First-principles data

Compound; Space group; System; Functional; Result
CsCl-type MnRh; -; -; PBE; magnetic moment 2.05 μB/atom
GaAlO3; R3m; -0.8% biaxial strain in the (11-20) plane; PBE; electron effective mass 0.29 m_e
Ni2In3; P-3m1; at 16 GPa; r2SCAN; density of states within about 0.2 eV of the Fermi level 0.277 states/eV per atom
GeSi5; P3m1; on the lattice of SnSi5; PBEsol; bulk modulus 61 GPa